Simulation summary

- bond scission of adsorbed SiBr<sub>3</sub> that gives SiBr<sub>2</sub>* and Br* on molybdenum (110): rev-vdW-DF2 (remark: the saddle is mainly another motion than the bond's breaking; further bonds break past the saddle) breaking Br-Si bond distance at the TS 2.71 angstrom, absolute value of the transition-state imaginary frequency, frozen slab 64 cm-1, net atomic Bader charges summed over the adsorbate in the transition state -0.83 e, ΔE<sub>ZPE</sub>‡ for the forward reaction -0.01 eV
- AlIr [Pm-3m], S bound to the Ir vacancy, S with 8 Al and 1 Ir neighbors: r2SCAN (remark: the real crystal is probably full of vacancies, unlike this ideal one; rough, from a coarse k-mesh) Ω<sub>rel</sub> 6.1 Å3
- indium phosphide (InP) [F-43m], relaxed [111] tensile loading at a fixed hydrostatic pressure of 4 GPa, with the pressurized crystal as the stress and strain reference: RPBE (remark: past the first instability in r2SCAN) σ<sub>true</sub> at 17.5% tensile strain 14.0 GPa, σ<sub>true</sub> at 18.8% tensile strain 14.1 GPa, σ<sub>true</sub> at 20% tensile strain 14.1 GPa, σ<sub>true</sub> at 21.2% tensile strain 13.7 GPa, σ<sub>true</sub> at 22.5% tensile strain 13.2 GPa
- the gas-phase dissociation PdBr2⁻ → PdBr⁻ + Br: ωB97M-V//ωB97X-D3(BJ) (remark: not checked against measurements) 0 K dissociation energy 3.81 eV
- solid Ag(C10H22O5)(hfac) (C10H22O5 has SMILES COCCOCCOCCOCCOC), P21/c molecular crystal with 4 formula units in the primitive unit cell: rev-vdW-DF2 mass density 1.848 g/cm^3, unique-axis lattice constant 16.886 angstrom
- CoSi2 [Fm-3m], interstitial Au: PBEsol on r²SCAN geometries (remark: not checked against measurements; a lower, disordered structure isn't counted; it pushes an atom of Co off its site) solution energy of Au relative to bulk Au 1.27 eV
- zirconium nitride (ZrN) [Fm-3m], randomly distributed Al_Zr substitutional defects, 12% of Zr sites, equivalent to 5.8 per 100 total lattice sites: PBEsol mass density 7.07 g/cm^3, volume change relative to the perfect crystal with the same number of lattice sites (uncertainty at least 0.5 percentage points) -2.7 %
- aqueous cleavage of the Si-N bond of Si(SiH3)(NH2)2-NHSiH3 (a cluster model of silicon-rich nitride) by HF with H3O⁺, microsolvated by 3 additional H2O, c(preassociated etchant) = 1 mol/L, associative path: PBE0-D3(BJ)/SMD//B3LYP-D4 (remark: this method missed its lab check; probably overstates the barrier, as another protonated group would leave first; ωB97M-V's Si-N barriers are far below those from measured etch rates) Gibbs free energy barrier at 25 °C (largest rise from the reactants or any preceding minimum) 35.6 kJ/mol, log10 of the reaction rate per bond in 1/s from the Eyring equation at 25 °C with the preassociated etchant complex at 1 M 6.6
- hexafluorobutadiene adsorbed on amorphous HfO2 with 6.7 OH per nm², not dissociated, surface concentration 0.84E14 cm-2: r²SCAN+rVV10 (remark: one small patch, and a learned potential made the glass) adsorbate charge state from Bader charge analysis (net charge, electron gain negative) -0.06 e, adsorption-induced vacuum level shift -0.11 eV
- clean W(100), one impact of a neutral 8 eV He atom, incident along the normal, on a line that passes 0.77 Å from W at the top and 1.23 Å from W 1.5 Å below the top, slab at 0 K, at the moment of the greatest force on the projectile: RPBE on r²SCAN geometries (remark: not checked against measurements; one trajectory, not a mean) potential energy relative to the slab at rest and the projectile at infinity 6.35 eV
- phosphosilicate glass with one P to eight Si (modelled as Si32P4O74), one H2 molecule: r²SCAN on r²SCAN+rVV10 geometries (remark: not checked against measurements; the glass is a bond-switching model) incorporation energy at the lowest-energy site (relative to the isolated gas species, negative if bound, median of 5 supercells) -0.04 eV
- diamond cubic silicon, antimony–vacancy pair moving on the silicon sublattice, path: the lowest for long-range travel, charge -1: PBEsol (remark: a rival form or path lies close; the same calculation in r2SCAN missed its lab check) lowest principal value of the elastic dipole difference, saddle point minus orientation-averaged ground state (positive = expansive) -11.5 eV, intermediate principal value of the saddle-point elastic dipole tensor relative to the orientation-averaged ground state (positive = expansive) 0.0 eV, ΔP<sub>max</sub>, largest principal elastic dipole of the transition state after subtracting the orientation-averaged ground-state dipole (positive for dilatation of the crystal) 0.2 eV
- zinc blende gallium arsenide, nitrogen in an interstitial position (N<sub>i</sub>), charge 0, spin 1/2, about C2v symmetry, nucleus: Ga with 1 N at 1.92 Å and 3 As at 2.42 to 2.56 Å, 3.01 Å from the atom with the most spin, mean of 2 alike: PBEsol on HSE06 geometries site spin magnetisation (Voronoi-cell integration) 0.016 electrons
- tetragonal (P42/nmc) HfO2 with La on 12.5% of the cation sites and W on 6.25% of the cation sites, stress-free, one quasi-random Hf26La4W2O64 cell: HSE06 (remark: not checked against measurements; the tetragonal cell is distorted, and is tetragonal only on average) computed band-gap energy (counting any defect levels) 4.6 eV
- (Gd, Nb) co-doped monoclinic ZrO<sub>2</sub> (P21/c) with 3.12% Gd and 3.12% Nb on the cation sites, stress-free, Zr<sub>30</sub>GdNbO<sub>64</sub> SQS supercell, one configuration: r²SCAN+rVV10 (remark: not checked against measurements) pseudocubic short-axis length 5.132 angstrom, intermediate-length cell edge in the pseudocubic setting 5.239 angstrom, longest pseudocubic axis 5.288 angstrom
- AlN(0001) with OH (θ = 3/4) and H<sub>2</sub>O (θ = 1/4) coadsorbed on separate top-layer Al atoms: r²SCAN ΔSCF on r²SCAN+rVV10 geometries (remark: its lab check passed, but had no case like this; the slab has an unscreened polarization field; the surface is metastable, as it has a lower form; its calibration, in a metal, may not carry over) Al 2p3/2 binding energy (interior line, about 5 Å deep, referenced to the vacuum level, calibrated to one measured line) 78.52 eV
- HF-induced splitting of Si(GeH<sub>3</sub>)(OH)<sub>2</sub>-GeH<sub>3</sub> (SiGe model cluster) at its Si–Ge bond under aqueous conditions, 3 extra explicit H2O, [etchant] = 1 M, associative pathway: ωB97M-V/C-PCM//B3LYP-D4 (remark: this method missed its lab check; in ωB97M-V/SMD it lies below a neighboring minimum, so is no barrier from that side) Gibbs free energy of TS3 (H transfer) relative to the separated reactants at 25 °C 35.8 kJ/mol
- bare non-crystalline InGaZnO<sub>4</sub>, intact adsorbed Ta(NMe2)5, areal coverage of 0.86 per square nanometer: r²SCAN on r²SCAN+rVV10 geometries (remark: one small patch, and a learned potential made the glass; partly dissociated, with a bond stretched by over 18%; at best metastable, as a reacted form is lower; a bond of the surface opens) change in the vacuum energy level from the adsorbate-free to the adsorbate-covered surface -1.31 eV
- precursor complex in the gas-phase ligand metathesis of MoF<sub>6</sub> with AlH(CH<sub>3</sub>)<sub>2</sub> giving MoHF<sub>5</sub> and Al(CH<sub>3</sub>)<sub>2</sub>F, S = 0: ωB97X-D3(BJ) ΔS with respect to the free reactants at 298 K and 1 bar -139.9 J/(mol K), Σq_Hirshfeld (atoms of reactant 1) 0.20 e
- fcc Cu(100) roughened by a two-layer-high mound of about one monolayer of its own atoms, in-plane cell area 102 Å²: LAK + Boltzmann transport (remark: the same calculation in r2SCAN missed its lab check) diffuse scattering fraction 1 - p (0 for specular scattering) 0.758, (ρ<sub>film</sub> − ρ<sub>0</sub>)·t/2 for a thick film with two identical surfaces 8.64 μΩ cm nm
- gas-phase dissociative electron attachment e⁻ + CMe2 → CMe⁻ + CH3: B2GP-PLYP-D3(BJ)//ωB97X-D3(BJ) (remark: not checked against measurements; a ground state's spin is unsure) 0 K thermochemical limit for the reaction 2.95 eV
- interstitial F in amorphous In-Ga-Zn oxide (In:Ga:Zn = 3:2:1), at a site where it rests at charge -1 as a fluoride ion, with F bonded to In at 2.11 Å, Zn at 2.23 Å, In at 2.28 Å, Zn at 2.37 Å, Fermi level at the conduction band minimum, against ½F2: DD-PBE0 (remark: a learned potential made the glass; not checked against measurements; one site in one model) defect formation energy, q = -1 -2.93 eV
- gas-phase oxidative addition Pt(CH3)2(cod) + CH3OH → PtH(CH3O)(CH3)2(cod), cod: 1,5-cyclooctadiene: transition-state theory with Eckart tunneling on PW6B95-D3(BJ)//ωB97X-D3(BJ) (remark: the same calculation in ωB97M-V missed its lab check on rates; part of the path wasn't followed, so the barrier may be higher; may be far slower at low pressure) log10 rate constant (cm3 molecule-1 s-1, 100 °C, high-P limit) -40.2, log10 rate constant (cm3 molecule-1 s-1, 200 °C, high-P limit) -34.7, log10 rate constant (cm3 molecule-1 s-1, 300 °C, high-P limit) -31.0, log10 rate constant (cm3 molecule-1 s-1, 400 °C, high-P limit) -28.5
- oxidation of the Ge–Ge bond in the germanium cluster model GeF<sub>3</sub>–GeH<sub>3</sub> by HO<sub>2</sub>⁻ in aqueous solution, explicit solvation by 3 extra waters, 1 molar etchant, oxidation in more than one elementary step: ωB97M-V/C-PCM//B3LYP-D4 (remark: this method missed its lab check; the change with temperature is unreliable; probably too high, as this functional overestimates saddles with a long O-O bond; ωB97M-V's barriers for Ge and SiGe are far above those from measured etch rates) lg(k/s⁻¹) per bond from Eyring theory at 80 °C and c(etchant) = 1 mol/L 0.0